Calculated properties

Zn₁₇Y₂ [R3̄m], r2SCAN structure by HSE06 + Boltzmann transport with a constant mean free path (remark: not checked against measurements) → transverse Lorentz-force magnetoresistance Δρ/ρ (mean over three axes, B × MFP = 100 T nm) 4.4 %, transverse Lorentz-force magnetoresistance Δρ/ρ (mean over three axes, B × MFP = 1000 T nm) 96 %, longitudinal orbital magnetoresistance Δρ/ρ at Bℓ = 100 T nm, averaged over three axes 2.4 %, longitudinal orbital magnetoresistance Δρ/ρ at Bℓ = 1000 T nm, averaged over three axes 31 %
Sn₂Au₇Rb₄ [R3̄m], r2SCAN structure by r²SCAN + spin-orbit coupling + Boltzmann transport with a constant mean free path (remark: not checked against measurements) → transverse Lorentz-force magnetoresistance Δρ/ρ (mean over three axes, B × MFP = 100 T nm) 1.4 %, transverse Lorentz-force magnetoresistance Δρ/ρ (mean over three axes, B × MFP = 1000 T nm) 36 %, longitudinal orbital magnetoresistance Δρ/ρ at Bℓ = 100 T nm, averaged over three axes 0.93 %, longitudinal orbital magnetoresistance Δρ/ρ at Bℓ = 1000 T nm, averaged over three axes 27 %
Td-tungsten ditelluride, r2SCAN structure, axes a < b < c by HSE06 + Boltzmann transport with a constant mean free path (remark: not checked against measurements; without dispersion, so weakly bound layers or chains may lie too far apart; its Fermi surface is small, so slight doping could change this greatly; this method found a gap on its coarse mesh, which may be false) → transverse Lorentz-force magnetoresistance Δρ/ρ (mean over three axes, B × MFP = 100 T nm) 5.4 %, transverse Lorentz-force magnetoresistance Δρ/ρ (mean over three axes, B × MFP = 1000 T nm) 270 %, longitudinal orbital magnetoresistance Δρ/ρ at Bℓ = 100 T nm, averaged over three axes 1.7 %, longitudinal orbital magnetoresistance Δρ/ρ at Bℓ = 1000 T nm, averaged over three axes 14 %
Mn5Si3-type Zr5Si3 [P63/mcm], r2SCAN structure by HSE06 + Boltzmann transport with a constant mean free path (remark: not checked against measurements) → transverse Lorentz-force magnetoresistance Δρ/ρ (mean over three axes, B × MFP = 100 T nm) 1.4 %, transverse Lorentz-force magnetoresistance Δρ/ρ (mean over three axes, B × MFP = 1000 T nm) 31 %, longitudinal orbital magnetoresistance Δρ/ρ at Bℓ = 100 T nm, averaged over three axes 0.36 %, longitudinal orbital magnetoresistance Δρ/ρ at Bℓ = 1000 T nm, averaged over three axes 8.2 %
Sn₄La₃ [Cmcm], r2SCAN structure, axes a < b < c by LAK + Boltzmann transport with a constant mean free path (remark: not checked against measurements) → transverse Lorentz-force magnetoresistance Δρ/ρ (mean over three axes, B × MFP = 100 T nm) 2.1 %, transverse Lorentz-force magnetoresistance Δρ/ρ (mean over three axes, B × MFP = 1000 T nm) 46 %, longitudinal orbital magnetoresistance Δρ/ρ at Bℓ = 100 T nm, averaged over three axes 0.78 %, longitudinal orbital magnetoresistance Δρ/ρ at Bℓ = 1000 T nm, averaged over three axes 9.1 %
In₁₁Sr₃ [Immm], r2SCAN structure, axes a < b < c by HSE06 + Boltzmann transport with a constant mean free path (remark: not checked against measurements) → transverse Lorentz-force magnetoresistance Δρ/ρ (mean over three axes, B × MFP = 100 T nm) 6.1 %, transverse Lorentz-force magnetoresistance Δρ/ρ (mean over three axes, B × MFP = 1000 T nm) 110 %, longitudinal orbital magnetoresistance Δρ/ρ at Bℓ = 100 T nm, averaged over three axes 3.3 %, longitudinal orbital magnetoresistance Δρ/ρ at Bℓ = 1000 T nm, averaged over three axes 42 %
GaCu₂Sr [R3̄m], r2SCAN structure by r²SCAN + spin-orbit coupling + Boltzmann transport with a constant mean free path (remark: not checked against measurements) → transverse Lorentz-force magnetoresistance Δρ/ρ (mean over three axes, B × MFP = 100 T nm) 1.3 %, transverse Lorentz-force magnetoresistance Δρ/ρ (mean over three axes, B × MFP = 1000 T nm) 33 %, longitudinal orbital magnetoresistance Δρ/ρ at Bℓ = 100 T nm, averaged over three axes 0.86 %, longitudinal orbital magnetoresistance Δρ/ρ at Bℓ = 1000 T nm, averaged over three axes 15 %
TaIr [Pmma], r2SCAN structure, axes b < c < a by PBEsol + Boltzmann transport with a constant mean free path (remark: not checked against measurements) → transverse Lorentz-force magnetoresistance Δρ/ρ (mean over three axes, B × MFP = 100 T nm) 2.2 %, transverse Lorentz-force magnetoresistance Δρ/ρ (mean over three axes, B × MFP = 1000 T nm) 40 %, longitudinal orbital magnetoresistance Δρ/ρ at Bℓ = 100 T nm, averaged over three axes 0.50 %, longitudinal orbital magnetoresistance Δρ/ρ at Bℓ = 1000 T nm, averaged over three axes 8.2 %
Pd₃CdO₄ [Pm3̄n], r2SCAN structure by r²SCAN + spin-orbit coupling + Boltzmann transport with a constant mean free path (remark: not checked against measurements; it has a gap, or nearly one, in some functional, so may be no metal) → transverse Lorentz-force magnetoresistance Δρ/ρ (mean over three axes, B × MFP = 100 T nm) 4.3 %, transverse Lorentz-force magnetoresistance Δρ/ρ (mean over three axes, B × MFP = 1000 T nm) 150 %, longitudinal orbital magnetoresistance Δρ/ρ at Bℓ = 100 T nm, averaged over three axes 1.2 %, longitudinal orbital magnetoresistance Δρ/ρ at Bℓ = 1000 T nm, averaged over three axes 16 %
LaNiSn [Pnma], r2SCAN structure, axes b < c < a by r²SCAN + spin-orbit coupling + Boltzmann transport with a constant mean free path (remark: not checked against measurements) → transverse Lorentz-force magnetoresistance Δρ/ρ (mean over three axes, B × MFP = 100 T nm) 3.0 %, transverse Lorentz-force magnetoresistance Δρ/ρ (mean over three axes, B × MFP = 1000 T nm) 67 %, longitudinal orbital magnetoresistance Δρ/ρ at Bℓ = 100 T nm, averaged over three axes 1.2 %, longitudinal orbital magnetoresistance Δρ/ρ at Bℓ = 1000 T nm, averaged over three axes 21 %
AlNaGe [P4/nmm], r2SCAN structure by LAK + Boltzmann transport with a constant mean free path (remark: not checked against measurements) → transverse Lorentz-force magnetoresistance Δρ/ρ (mean over three axes, B × MFP = 100 T nm) 6.7 %, transverse Lorentz-force magnetoresistance Δρ/ρ (mean over three axes, B × MFP = 1000 T nm) 160 %, longitudinal orbital magnetoresistance Δρ/ρ at Bℓ = 100 T nm, averaged over three axes 1.8 %, longitudinal orbital magnetoresistance Δρ/ρ at Bℓ = 1000 T nm, averaged over three axes 14 %
TiGeSb [P4/nmm], r2SCAN structure by LAK + Boltzmann transport with a constant mean free path (remark: not checked against measurements) → transverse Lorentz-force magnetoresistance Δρ/ρ (mean over three axes, B × MFP = 100 T nm) 1.1 %, transverse Lorentz-force magnetoresistance Δρ/ρ (mean over three axes, B × MFP = 1000 T nm) 37 %, longitudinal orbital magnetoresistance Δρ/ρ at Bℓ = 100 T nm, averaged over three axes 0.49 %, longitudinal orbital magnetoresistance Δρ/ρ at Bℓ = 1000 T nm, averaged over three axes 14 %
C16 RhZr₂, r2SCAN structure by LAK + Boltzmann transport with a constant mean free path (remark: not checked against measurements; the lattice has imaginary phonons at 295 K in one or more functionals) → transverse Lorentz-force magnetoresistance Δρ/ρ (mean over three axes, B × MFP = 100 T nm) 2.0 %, transverse Lorentz-force magnetoresistance Δρ/ρ (mean over three axes, B × MFP = 1000 T nm) 54 %, longitudinal orbital magnetoresistance Δρ/ρ at Bℓ = 100 T nm, averaged over three axes 0.94 %, longitudinal orbital magnetoresistance Δρ/ρ at Bℓ = 1000 T nm, averaged over three axes 19 %
FeB-type NiY [Pnma], r2SCAN structure, axes b < c < a by r²SCAN + spin-orbit coupling + Boltzmann transport with a constant mean free path (remark: not checked against measurements) → transverse Lorentz-force magnetoresistance Δρ/ρ (mean over three axes, B × MFP = 100 T nm) 2.4 %, transverse Lorentz-force magnetoresistance Δρ/ρ (mean over three axes, B × MFP = 1000 T nm) 52 %, longitudinal orbital magnetoresistance Δρ/ρ at Bℓ = 100 T nm, averaged over three axes 0.70 %, longitudinal orbital magnetoresistance Δρ/ρ at Bℓ = 1000 T nm, averaged over three axes 14 %
Sn₃Ba₅ [I4/mcm], r2SCAN structure by r²SCAN + spin-orbit coupling + Boltzmann transport with a constant mean free path (remark: not checked against measurements; its Fermi surface is small, so slight doping could change this greatly) → transverse Lorentz-force magnetoresistance Δρ/ρ (mean over three axes, B × MFP = 100 T nm) 2.2 %, transverse Lorentz-force magnetoresistance Δρ/ρ (mean over three axes, B × MFP = 1000 T nm) 110 %, longitudinal orbital magnetoresistance Δρ/ρ at Bℓ = 100 T nm, averaged over three axes 0.16 %, longitudinal orbital magnetoresistance Δρ/ρ at Bℓ = 1000 T nm, averaged over three axes 2.4 %
ZrOs [Pm-3m], r2SCAN structure by r²SCAN + Boltzmann transport with a constant mean free path (remark: not checked against measurements) → transverse Lorentz-force magnetoresistance Δρ/ρ (mean over three axes, B × MFP = 100 T nm) 1.1 %, transverse Lorentz-force magnetoresistance Δρ/ρ (mean over three axes, B × MFP = 1000 T nm) 47 %, longitudinal orbital magnetoresistance Δρ/ρ at Bℓ = 100 T nm, averaged over three axes 0.15 %, longitudinal orbital magnetoresistance Δρ/ρ at Bℓ = 1000 T nm, averaged over three axes 2.2 %
Re₂Hf [P6₃/mmc], r2SCAN structure by PBEsol + Boltzmann transport with a constant mean free path (remark: not checked against measurements) → transverse Lorentz-force magnetoresistance Δρ/ρ (mean over three axes, B × MFP = 100 T nm) 0.97 %, transverse Lorentz-force magnetoresistance Δρ/ρ (mean over three axes, B × MFP = 1000 T nm) 32 %, longitudinal orbital magnetoresistance Δρ/ρ at Bℓ = 100 T nm, averaged over three axes 0.30 %, longitudinal orbital magnetoresistance Δρ/ρ at Bℓ = 1000 T nm, averaged over three axes 6.3 %
Al₃Zr₄ [P6/mmm], r2SCAN structure by PBEsol + Boltzmann transport with a constant mean free path (remark: not checked against measurements) → transverse Lorentz-force magnetoresistance Δρ/ρ (mean over three axes, B × MFP = 100 T nm) 2.0 %, transverse Lorentz-force magnetoresistance Δρ/ρ (mean over three axes, B × MFP = 1000 T nm) 60 %, longitudinal orbital magnetoresistance Δρ/ρ at Bℓ = 100 T nm, averaged over three axes 0.66 %, longitudinal orbital magnetoresistance Δρ/ρ at Bℓ = 1000 T nm, averaged over three axes 13 %
Au₇K₄Ge₂ [R3̄m], r2SCAN structure by r²SCAN + spin-orbit coupling + Boltzmann transport with a constant mean free path (remark: not checked against measurements) → transverse Lorentz-force magnetoresistance Δρ/ρ (mean over three axes, B × MFP = 100 T nm) 1.3 %, transverse Lorentz-force magnetoresistance Δρ/ρ (mean over three axes, B × MFP = 1000 T nm) 34 %, longitudinal orbital magnetoresistance Δρ/ρ at Bℓ = 100 T nm, averaged over three axes 0.85 %, longitudinal orbital magnetoresistance Δρ/ρ at Bℓ = 1000 T nm, averaged over three axes 28 %
Pt₃Ca₅ [I4/mcm], r2SCAN structure by HSE06 + Boltzmann transport with a constant mean free path (remark: not checked against measurements) → transverse Lorentz-force magnetoresistance Δρ/ρ (mean over three axes, B × MFP = 100 T nm) 2.9 %, transverse Lorentz-force magnetoresistance Δρ/ρ (mean over three axes, B × MFP = 1000 T nm) 91 %, longitudinal orbital magnetoresistance Δρ/ρ at Bℓ = 100 T nm, averaged over three axes 1.2 %, longitudinal orbital magnetoresistance Δρ/ρ at Bℓ = 1000 T nm, averaged over three axes 24 %
L1₂-ordered AgPt₃, r2SCAN structure by r²SCAN + spin-orbit coupling + Boltzmann transport with a constant mean free path (remark: not checked against measurements) → transverse Lorentz-force magnetoresistance Δρ/ρ (mean over three axes, B × MFP = 100 T nm) 2.0 %, transverse Lorentz-force magnetoresistance Δρ/ρ (mean over three axes, B × MFP = 1000 T nm) 48 %, longitudinal orbital magnetoresistance Δρ/ρ at Bℓ = 100 T nm, averaged over three axes 0.89 %, longitudinal orbital magnetoresistance Δρ/ρ at Bℓ = 1000 T nm, averaged over three axes 19 %
BaLiGe₂ [Pnma], r2SCAN structure, axes b < a < c by PBEsol + Boltzmann transport with a constant mean free path (remark: not checked against measurements) → transverse Lorentz-force magnetoresistance Δρ/ρ (mean over three axes, B × MFP = 100 T nm) 0.88 %, transverse Lorentz-force magnetoresistance Δρ/ρ (mean over three axes, B × MFP = 1000 T nm) 38 %, longitudinal orbital magnetoresistance Δρ/ρ at Bℓ = 100 T nm, averaged over three axes 0.40 %, longitudinal orbital magnetoresistance Δρ/ρ at Bℓ = 1000 T nm, averaged over three axes 14 %
TiP-type zirconium monoarsenide, r2SCAN structure by HSE06 + Boltzmann transport with a constant mean free path (remark: not checked against measurements) → transverse Lorentz-force magnetoresistance Δρ/ρ (mean over three axes, B × MFP = 100 T nm) 4.4 %, transverse Lorentz-force magnetoresistance Δρ/ρ (mean over three axes, B × MFP = 1000 T nm) 110 %, longitudinal orbital magnetoresistance Δρ/ρ at Bℓ = 100 T nm, averaged over three axes 2.4 %, longitudinal orbital magnetoresistance Δρ/ρ at Bℓ = 1000 T nm, averaged over three axes 38 %
mitrofanovite Pt₃Te₄, r2SCAN structure by r²SCAN + spin-orbit coupling + Boltzmann transport with a constant mean free path (remark: not checked against measurements; without dispersion, so weakly bound layers or chains may lie too far apart) → transverse Lorentz-force magnetoresistance Δρ/ρ (mean over three axes, B × MFP = 100 T nm) 1.3 %, transverse Lorentz-force magnetoresistance Δρ/ρ (mean over three axes, B × MFP = 1000 T nm) 46 %, longitudinal orbital magnetoresistance Δρ/ρ at Bℓ = 100 T nm, averaged over three axes 1.4 %, longitudinal orbital magnetoresistance Δρ/ρ at Bℓ = 1000 T nm, averaged over three axes 58 %